RbLi2AsSe4 [I-42m] was studied in r2SCAN+rVV10, where its electron DOS effective mass equals 0.54 m_0, its conduction band effective density of states N_c at 300 K equals 1e+19 cm^-3, its splitting between the lowest and second-lowest conduction bands equals 2.38 eV, its effective mass of holes equals 1.9 m_0, its m_h* (DOS) equals 2.3 m_0 and its effective density of states in the valence band at 300 K equals 8.7e+19 cm^-3.
Within r2SCAN+U, Cu2Mn3Sn(PO4)6 [P1] is found to have an electron DOS effective mass of 4.3 m_0, a conduction band effective density of states N_c at 300 K of 2.3e+20 cm^-3, a ΔE to next CB (same spin) of 0.16 eV, an energy separation to the opposite-spin conduction band minimum of 0.22 eV, an effective mass of holes of 3.4 m_0 and a m_h* (DOS) of 2.3 m_0.
SrYAuTeSe2 [Cmcm] was studied in r2SCAN+rVV10, where its electron DOS effective mass equals 1.4 m_0, its conduction band effective density of states N_c at 300 K equals 4e+19 cm^-3, its splitting between the lowest and second-lowest conduction bands equals 0.00 eV, its effective mass of holes equals 0.51 m_0, its m_h* (DOS) equals 1.0 m_0 and its effective density of states in the valence band at 300 K equals 2.5e+19 cm^-3.
Within r2SCAN, RbPtO2 [Cmcm] is found to have an electron DOS effective mass of 24 m_0, a conduction band effective density of states N_c at 300 K of 3e+21 cm^-3, a ΔE to next CB (same spin) of 0.00 eV, an effective mass of holes of 1.5 m_0, a m_h* (DOS) of 11 m_0 and an effective density of states in the valence band at 300 K of 9.4e+20 cm^-3.
Within r2SCAN, SrNiOS [P4/nmm] is found to have an electron DOS effective mass of 3.5 m_0, a conduction band effective density of states N_c at 300 K of 1.6e+20 cm^-3, a ΔE to next CB (same spin) of 0.48 eV, an effective mass of holes of 1.3 m_0, a m_h* (DOS) of 2.0 m_0 and an effective density of states in the valence band at 300 K of 7.2e+19 cm^-3.
Within r2SCAN, Ag6Zn3F14 [P3] is found to have an electron DOS effective mass of 7.5 m_0, a conduction band effective density of states N_c at 300 K of 5.1e+20 cm^-3, a ΔE to next CB (same spin) of 1.82 eV, an energy separation to the opposite-spin conduction band minimum of 0.03 eV, an effective mass of holes of 30 m_0 and a m_h* (DOS) of 13 m_0.
Within r2SCAN+rVV10, SbTeI [C2/m] is found to have an electron DOS effective mass of 0.53 m_0, a conduction band effective density of states N_c at 300 K of 9.7e+18 cm^-3, a splitting between the lowest and second-lowest conduction bands of 0.77 eV, an effective mass of holes of 0.81 m_0, a m_h* (DOS) of 1.2 m_0 and an effective density of states in the valence band at 300 K of 3.3e+19 cm^-3.
Within r2SCAN+rVV10, Ba2Se3S [P1] is found to have an electron DOS effective mass of 2.7 m_0, a conduction band effective density of states N_c at 300 K of 1.1e+20 cm^-3, a splitting between the lowest and second-lowest conduction bands of 0.21 eV, an effective mass of holes of 1.5 m_0, a m_h* (DOS) of 2.2 m_0 and an effective density of states in the valence band at 300 K of 8.2e+19 cm^-3.